Computed values

[optB88-vdW//rev-vdW-DF2] CCCC adsorbed on Ru(10-15) (remark: the same calculation in rev-vdW-DF2 missed its lab check): formation energy (against CH4(g) and H2(g)) = 5.26 eV
[HSE06 hybrid DFT] H interstitial near the amorphous HfO₂/amorphous InGaZn₄O₇ interface, 3.4 Å into the amorphous InGaZn4O7 from interface 1, bonded to 1 O at charge +1, bonded to 2 Zn at charge -1, Fermi level at the VBM of amorphous InGaZn4O7, against H2 molecules (remark: one site in one model; a charge may be bound only by the small cell; not checked against measurements): formation energy (charge 0) = 2.45 eV
[r2SCAN+rVV10//rev-vdW-DF2] Ir(111) with adsorbed CH₃CHCHC (remark: the same calculation in rev-vdW-DF2 missed its lab check): formation energy (against CH4(g) and H2(g)) = 3.00 eV
[HSE06 hybrid DFT] single water molecule incorporated molecularly or as two hydroxyl groups in amorphous InGaZnO₄ with a low density of 4.75 g cm⁻³, at a site beside a void where it rests at charge 0 as two hydroxyls, with O bonded to Zn at 2.00 Å, In at 2.30 Å, In at 2.51 Å, and O bonded to Zn at 2.01 Å, In at 2.19 Å, Fermi level at the conduction band minimum, against water vapour (remark: a learned potential made the glass; not checked against measurements, and a related check on crystals missed; without dispersion; one site in one model): formation energy (charge 0) = -0.89 eV
[optB88-vdW//rev-vdW-DF2] Ti(CH3)2Cp adsorbed on Si/Ti-terminated C54-TiSi2(131) (axes a < b < c) (remark: the same calculation in rev-vdW-DF2 missed its lab check): formation energy (against Ti(s), CH4(g) and H2(g)) = 3.44 eV
[HISS] O-site Cl dopant in amorphous InGaZnO (In/Ga/Zn = 10/1/1), at an O site originally bonded to In at 2.08 Å, Zn at 2.09 Å, In at 2.11 Å, In at 2.52 Å, Fermi level at the conduction band minimum, against ½Cl2 and ½O2 (remark: a learned potential made the glass; not checked against measurements; one site in one model; may include the glass's own relaxation): formation energy (charge +1) = 1.06 eV
[optB88-vdW//rev-vdW-DF2] CH2CH(CH2)O adsorbed on Mo(111) (remark: the same calculation in rev-vdW-DF2 missed its lab check): formation energy (against CH4(g), H2O(g) and H2(g)) = 1.44 eV
[r2SCAN+rVV10//rev-vdW-DF2] SiOH adsorbed on the Si-terminated (101̄1) surface of hexagonal MoSi₂ (remark: the same calculation in rev-vdW-DF2 missed its lab check): formation energy (against H2O(g), SiH4(g) and H2(g)) = -1.73 eV